Calculations on a C–Sb defect pair (C(i)–Sb(Si)) in silicon-I (charge +2, spin 1/2, about Cs symmetry, nucleus: Si with 4 Si at 2.29 to 2.36 Å, 3.39 Å from the atom with the most spin, mean of 2 alike) with HSE06 (remark: the isotropic part lacks core polarization) yield an A_iso(²⁹Si) of -32.4 MHz and a ²⁹Si anisotropic hyperfine parameter b (with A∥ = a + 2b) of -5.71 MHz.